First-principles data

DD-PBE0 on HSE06 geometries predicts that F on O's site next to N on O's site in monoclinic ZrO2 in P21/c (charge -1, spin 1/2, on the O site with 4 Zr at a mean 2.21 Å and the O site with 3 Zr at a mean 2.09 Å, about C1 symmetry, nucleus: Zr with 7 O at 2.06 to 2.30 Å, 5.7 Å from the atom with the most spin) (remark: hardly checked against measurements for such a metal; much of the isotropic part may be the PAW potential's error; the isotropic part is numerically unsure by about 3 MHz; the orbital term is left out, and may be large; the isotropic part lacks core polarization) has an isotropic ⁹¹Zr hyperfine coupling a of -7.00 MHz.